First-principles data

crystal; case; method; remark; result
pristine TiN(100); "MoO2Cl2 adsorbed on a full inhibitor layer of octylphosphonic acid (bound by OctPO3H2 → PC8H18O3* + ½ H2; 5.0 per nm²), lateral cell area 1.78 nm², under 10 Pa of gas"; transition-state theory on rev-vdW-DF2//r2SCAN+rVV10; "not checked against measurements; with estimated vibrations"; log10 of the equilibrium fractional coverage by the intact molecule, ignoring reactions (400 °C) -11.0
methylated amorphous SiO2 (a model of SiOCH), with 2.8 Si-CH3 and 1.4 OH per nm², carrying the product of O-H* + Mo(C6H6)2 → O-Mo(C6H6)(C6H6·H)*; H2 adsorbed, lateral cell area 1.45 nm², under 10 Pa of gas; transition-state theory on ωB97M-V//r2SCAN+rVV10; "not checked against measurements; one patch of a glass that a learned potential made; the slab may have a lower form"; log10 of the equilibrium fractional coverage by the intact molecule, ignoring reactions (250 °C) -7.5
bare Cu(111); "tricarbonyl(1,3-cyclohexadiene)ruthenium adsorbed on a full inhibitor layer of aniline (bound by aniline → C6H6N* + ½ H2; 5.4 per nm²), less one molecule per cell,, 1.48 nm² cell, gas at 10 Pa"; transition-state theory on optB88-vdW//r2SCAN+rVV10; "not checked against measurements; with estimated vibrations"; log10 of the equilibrium fractional coverage by the intact molecule, ignoring reactions (250 °C) -8.6
clean Ru(0001); "dicobalt hexacarbonyl tert-butylacetylene adsorbed on a full inhibitor layer of (dimethylamino)trimethylsilane (bound by SiMe3(NMe2) → SiC5H14N* + ½ H2; 1.9 per nm²), lateral cell area 1.57 nm², under 10 Pa of gas"; transition-state theory on optB88-vdW//r2SCAN+rVV10; "not checked against measurements; it binds more strongly between the inhibitors; with estimated vibrations"; log10 of the equilibrium fractional coverage by the intact molecule, ignoring reactions (250 °C) -8.0
a-HfO2 (6.7 OH/nm²); "tetrakis(dimethylamido)hafnium adsorbed on a full inhibitor layer of phenylphosphonic acid (bound by PhPO3H2 + OH* → PC6H5O3* + H* + H2O; 3.3 per nm²), lateral cell area 1.19 nm², under 10 Pa of gas"; transition-state theory on optB88-vdW//r2SCAN+rVV10; "not checked against measurements; one patch of a glass that a learned potential made; with estimated vibrations"; log10 of the equilibrium fractional coverage by the intact molecule, ignoring reactions (250 °C) -3.7
W(110)-(2×1)-O (0.5 ML, threefold hollow sites); "tetrakis(dimethylamido)hafnium adsorbed on a full inhibitor layer of (dimethylamino)trimethylsilane (bound by SiMe3(NMe2) → SiC3H9* + C2H6N*; 1.2 per nm²), lateral cell area 1.70 nm², under 10 Pa of gas"; transition-state theory on optB88-vdW//r2SCAN+rVV10; "not checked against measurements; with estimated vibrations"; log10 of the equilibrium fractional coverage by the intact molecule, ignoring reactions (250 °C) -5.7
bare Mo(110); "tricarbonyl(trimethylenemethane)ruthenium adsorbed on a full inhibitor layer of ethanol (bound by EtOH → C2H5O* + ½ H2; 5.9 per nm²), less one molecule per cell,, 1.54 nm² cell, gas at 10 Pa"; transition-state theory on optB88-vdW//r2SCAN+rVV10; "not checked against measurements; it binds more strongly between the inhibitors; the reference layer relaxed to a lower form; with estimated vibrations"; log10 of the equilibrium fractional coverage by the intact molecule, ignoring reactions (250 °C) -10.2
amorphous Al2O3 slab terminated by 7.2 F per nm²; bis(ethylcyclopentadienyl)ruthenium adsorbed, lateral cell area 1.11 nm², under 10 Pa of gas; transition-state theory on optB88-vdW//r2SCAN+rVV10; "not checked against measurements; one patch of a glass that a learned potential made; the slab has a lower form"; log10 of the equilibrium fractional coverage by the intact molecule, ignoring reactions (250 °C) -1.1